At the r²SCAN level, the (112) facet of SmAu₂Al₂ (P4/nmm) (terminated by AuAl over Sm₂Au₂Al₂) shows a surface energy of 1.24 J/m².
At the r2SCAN+U level, the (101) facet of Sn₂MoO₆ (P4₂/mnm) (terminated by O over Sn, O, O and Mo) shows a surface energy of 1.23 J/m².
At the r²SCAN level, the (111) facet of YPdPt₂ (P4/mmm) (terminated by YPdPt₂ over YPdPt₂) shows a surface energy of 1.63 J/m².
According to r²SCAN, the (001) facet of Ca₂YW₂O₈(AsO₄) (I4₁/a) (terminated by 2 O over Ca) has a surface energy of 0.53 J/m².
According to r²SCAN, the (010) facet of AgMoO₂(PO₄) (P2₁/c) (terminated by Ag over O and AgO) has a surface energy of 0.43 J/m².
According to r²SCAN, the (0001) facet of Ba₃Co(CN)₃ (P6₃/m) (terminated by Ba3Co(CN)3 over Ba3Co(CN)3) has a surface energy of 0.60 J/m².
According to r²SCAN, the (123) facet of Mg₆In₅Sn (Immm) (terminated by Mg₆In₅Sn over Mg₆In₅Sn) has a surface energy of 0.50 J/m².
At the r2SCAN+rVV10 level, the (10-11) surface of BaAgSb (P63/mmc) (ending in half a plane of Ba over Ag) shows a surface energy of 0.81 J/m².